Simulation summary

## BiTeBr (space group P3m1)
HSE06+D3 results
volume per atom: 33 Å³/atom

## α-NaO₂V
r2SCAN+rVV10 results
volume per atom: 10 Å³/atom

## ThSe₂ (thorium(IV) selenide) (space group Fm3̄m)
r2SCAN+rVV10 results
calculated minimum direct band gap: 2.31 eV

## AgCa₂O₃ (space group Immm)
DFT (r2SCAN) results
volume per atom: 14 Å³/atom